1. YRh2B2C (space group #139): PBEsol DOS within ~0.2 eV of EF 0.340 states/eV per atom
2. Co2Ag (space group P-3m1), (10-10) surface, 9.1 Å film: PBEsol DOS within ~0.2 eV of EF 0.883 states/eV per atom, spin polarization around the Fermi energy -61.04 %, largest on-site spin moment 1.858 μ_B
3. intermetallic NiZn13 (110) (space group #12), 12.0 Å thin film: BEEF-vdW DOS within ~0.2 eV of EF 0.285 states/eV per atom
4. Zr5CN4 (010) (space group #71), 4.6 Å thin film: r2SCAN+D3(BJ)-ATM (remark: doubtful) DOS within ~0.2 eV of EF 0.534 states/eV per atom
5. Pd2AuCu3 (space group P4/mmm), (110) surface, 8.6 Å film: r2SCAN DOS within ~0.2 eV of EF 0.274 states/eV per atom
6. intermetallic YPd2Sn (10-10) (space group #194), 3.9 Å thin film: r2SCAN+SOC (remark: doubtful) DOS within ~0.2 eV of EF 0.565 states/eV per atom
7. Hf3Ti3GeSi2 (10-10) (space group #189), 18.1 Å thin film: r2SCAN+D3(BJ)-ATM DOS within ~0.2 eV of EF 0.704 states/eV per atom
8. BaAuGa2, (11-20) film, about 9 Å thick (on the ordered crystal's own axes): PBEsol DOS within ~0.2 eV of EF 0.534 states/eV per atom
9. intermetallic BaCa2Mg2Sn2 (10-11) (space group #166), 4.3 Å thin film: PBEsol DOS within ~0.2 eV of EF 0.619 states/eV per atom
10. intermetallic Au2Cu3 (0001) (space group #166), 7.1 Å thin film: PBEsol (remark: doubtful) DOS within ~0.2 eV of EF 0.230 states/eV per atom
11. BaSrCu2Si2 (space group P-3m1), (11-20) surface, 6.1 Å film: SG4 DOS within ~0.2 eV of EF 0.680 states/eV per atom
12. intermetallic Nb2Co7, (001)-oriented film, approx. thickness 12 Å, Ni instead of the outermost Co: PBEsol DOS within ~0.2 eV of EF 1.204 states/eV per atom, spin polarization around the Fermi energy -32.03 %, largest on-site spin moment 0.988 μ_B
13. ScIrGa2 (space group Cmcm), (110) surface, 11.5 Å film: PBEsol DOS within ~0.2 eV of EF 0.495 states/eV per atom
14. MgPd7Sb2As2 (100) (space group #12), 8.1 Å thin film: r2SCAN DOS within ~0.2 eV of EF 0.364 states/eV per atom
15. titanium telluride (Ti3Te4), (110)-oriented film, approx. thickness 7 Å, Se instead of the outermost Te: PBEsol DOS within ~0.2 eV of EF 0.908 states/eV per atom, spin polarization around the Fermi energy 8.49 %, largest on-site spin moment 0.273 μ_B
16. intermetallic TiNbMo5 (100) (space group #42), 7.9 Å thin film: HSE06 DOS within ~0.2 eV of EF 0.766 states/eV per atom